DFT results

Crystal  Space group  Theory  Result
NTa2  P-31m  r²SCAN  root-mean-square Fermi speed ⟨v_F²⟩^(1/2) 5.28 10⁵ m/s; plasma energy along the a direction 3.25 eV; plasma frequency ω_p along b 3.25 eV; ω_p,c 5.17 eV
chalcopyrite As2MgSn  -  full matrix elements in PBEsol, on HSE06's bands  electron mobility calculated with full electron–phonon matrix elements 4100 cm² V⁻¹ s⁻¹